DFT results

According to r²SCAN, LaCuAu4In2 (R-3m, no. 166) has a V/N of 20.8 Å³/atom.

At the r²SCAN level, Pd4Ag4Au (I4/mmm, no. 139) shows an E_form of -0.09 eV/atom.

At the r²SCAN level, La3In2Al4 (C2/m, no. 12) shows a plasma energy of 3.35 eV, a root mean square (RMS) electron velocity on the Fermi surface of 4.81 ×10⁵ m/s, a ρλ of 22.3 ×10⁻¹⁶ Ω m², a smallest principal plasma frequency of 2.74 eV, a maximum plasma frequency of 3.61 eV and a resistivity–mean free path product along the best axis of 18.8 ×10⁻¹⁶ Ω m².

According to r²SCAN, monoclinic CuF2 (P21/c) has a hole effective mass at 6 degrees from the direction perpendicular to the bc plane of 2.9 m₀, a hole effective mass mh* at 6° from [001] of 6.2 m₀ and a hole effective mass along [010] of 7.0 m₀.

At the r²SCAN level, YPt2Si2 (P4/nmm, no. 129) shows a hyperbolic bandwidth of 0.00 eV and an average interband dielectric loss factor ε″ over the 800–2500 nm band of 22.

At the r2SCAN+U level, K2VF5 (Immm, no. 71) shows an absolute value of the nuclear quadrupole coupling constant of vanadium of 9.50 MHz and a highest zero-field quadrupole resonance frequency of the V nuclei of 2.03 MHz.

According to r²SCAN, Nb2AuSn (I4/mmm) has an Au–Sn nearest-neighbor distance of 2.87 angstrom and a first-neighbor distance r(Nb–Nb) of 2.87 angstrom.

According to r2SCAN+U, Zn2Cr5(PO4)6 (P-1, no. 2) has a Vzz at the Zn nucleus of 7.73 ×10²¹ V/m², a Zn-site field-gradient asymmetry parameter of 0.60, an absolute value of the nuclear quadrupole coupling constant of zinc of 22.8 MHz and a highest zero-field quadrupole resonance frequency of the Zn nuclei of 6.45 MHz.